Crystal  System  Theory  Remark  Ea (from the adsorbed state) [eV]  Transition-state energy relative to the separated reactants [eV]  Reverse barrier from the adsorbed products [eV]  Overall activation barrier including desorption (largest uphill energy difference from any state to a later one) [eV]
bare α-quartz SiO2(0001), closed by siloxane bridges  etch step (*O)SiF3 + HCl(g) → *OH + SiClF3(g) (HCl breaking the last Si-O back bond; once the site has reacted with 3 HF), 1.44 nm² cell  rev-vdW-DF2//r2SCAN+rVV10  r2SCAN+rVV10 missed its lab check on barriers  1.25  1.03  1.06  1.25